{"compound": "D022 HfAl3", "method": "HISS", "density of states within about 0.2 eV of the Fermi level [states/eV per atom]": 0.243, "mean Fermi velocity [10⁵ m/s]": 8.578}